Computed values

According to RPBE, the hcp Ru (10-11)[1-210] symmetrical tilt grain boundary containing O (solute concentration per unit boundary area: 1.52 nm⁻²) (remark: the same calculation in r2SCAN missed its lab check) has an E_seg at the most stable site (reference: most stable site in bulk Ru, negative = bound) of -0.77 eV.